Computed values

Within LDA, diamond cubic elemental tin is found to have a density of states at the Fermi level of 0.053 states/eV per atom.
Within LDA, Pb₃Sn (space group P3m1, no. 156) (under an applied pressure of 1.5 GPa) (remark: doubtful) is found to have a density of states at the Fermi level of 0.209 states/eV per atom.
Within rVV10, VHfSi₂ (space group Cmmm, no. 65) (with the lattice vectors of TiVSi₂) is found to have a density of states at the Fermi level of 0.451 states/eV per atom and a mean Fermi velocity ⟨v_F⟩ of 4.227 10⁵ m/s.
TiS₂ (titanium disulphide) (space group P3̄m1, no. 164) was studied in GGA-PBEsol, where its density of states at the Fermi level equals 0.191 states/eV per atom and its mean Fermi velocity ⟨v_F⟩ equals 3.288 10⁵ m/s.
MoFe (space group Pm3̄m, no. 221) was studied in revPBE, where its density of states at the Fermi level equals 0.759 states/eV per atom, its mean Fermi velocity ⟨v_F⟩ equals 4.158 10⁵ m/s, its spin polarization around the Fermi energy equals 24.13 %, its elastic stiffness coefficient c11 equals 254.9 GPa, its elastic stiffness coefficient c12 equals 185.5 GPa and its elastic stiffness coefficient c44 equals 107.5 GPa.
SbGaAsN (space group I2₁2₁2₁, no. 24) was studied in GGA-PBEsol, where its density of states at the Fermi level equals 0.173 states/eV per atom.
Bi₂ScNaSb₂ (space group Amm2, no. 38) was studied in vdW-DF-cx (remark: doubtful), where its density of states at the Fermi level equals 0.504 states/eV per atom.
Within GGA-PBE, SnGe (space group F-43m) is found to have a density of states at the Fermi level of 0.052 states/eV per atom.
Cs2ZrF4Br2 (space group P4/mmm) (+2% uniaxial strain along [001], other dimensions held) was studied in GGA-PBE (remark: doubtful), where its density of states at the Fermi level equals 0.426 states/eV per atom.
ReMoTe₄ (space group P6̄m2, no. 187) (under an applied pressure of 3 GPa) was studied in GGA-PBE (remark: doubtful: the k-mesh, or the interpolation on it, may be too coarse), where its density of states at the Fermi level equals 0.614 states/eV per atom and its spin polarization around the Fermi energy equals 38.82 %.
Within GGA-PBE, rocksalt vanadium(II) oxide (space group Fm3̄m, no. 225) (with the lattice vectors of VN) is found to have a density of states at the Fermi level of 1.044 states/eV per atom, a mean Fermi velocity ⟨v_F⟩ of 4.849 10⁵ m/s and a largest atomic spin magnetic moment of 0.000 μB.
TaWGeSi₃ (space group P4mm, no. 99) was studied in SCAN, where its density of states at the Fermi level equals 0.211 states/eV per atom.